First-principles data

When the (0 1 0) In<sub>2</sub>Cs<sub>2</sub>As<sub>2</sub>O surface [C2/m, monoclinic] (10.8 Å thin film) is calculated with HSE06, the electron affinity is 2.63 eV.

We ran PBEsol on the (11-20) ordered Cd<sub>0.5</sub>Zn<sub>0.5</sub>Se<sub>0.75</sub>Te<sub>0.25</sub> surface [R3m, rhombohedral] (6.3 Å thin film) and found that its electron affinity is 3.96 eV.

We ran BEEF-vdW on the (1 0 0) MgLiFrTe<sub>2</sub> surface [I-4m2, tetragonal] (13.9 Å thin film) and found that its electron affinity is 3.17 eV.

When the (0 1 0) ordered GeS<sub>0.5</sub>Te<sub>0.5</sub> surface [P2<sub>1</sub>/m, monoclinic] (4.0 Å thin film) is calculated with LDA, the electron affinity is 4.28 eV.

When a 2D slab of Zn<sub>2</sub>CdSe<sub>3</sub> is calculated with EV93, the electron affinity is 3.27 eV.

We ran LDA on the (110) surface of GaAl2P3 [C2221] (5.2 Å film) and found that its electron affinity is 4.31 eV.

We ran PBEsol on the (0 1 0) anticotunnite lithium sulfide surface (3.8 Å thin film) and found that its electron affinity is 1.66 eV.

When the (100) surface of Cd2ZnSeTe2 [Cmc21] (13.2 Å film) is calculated with LDA, the electron affinity is 4.24 eV.

We ran r2SCAN on the (110) surface of Ag2SiAs2 [I-42d] (7.2 Å film) and found that its electron affinity is 3.98 eV.

When F<sub>O</sub> in a sheet of NiO<sub>2</sub> (nickel dioxide) (1 of 24 replaced) is calculated with HISS (remark: doubtful: the cell's symmetry or starting geometry may have kept it from a lower structure), the electron affinity is 7.40 eV.

We ran HSE06 on the (1 0 0) Ac<sub>2</sub>SrS<sub>2</sub>H<sub>4</sub> surface [I4/mmm, tetragonal] (4.2 Å thin film) and found that its electron affinity is 1.62 eV.

When the (010) surface of Sr2LuNbO6 [P21/c] (5.8 Å film) is calculated with HSE06, the electron affinity is 1.44 eV.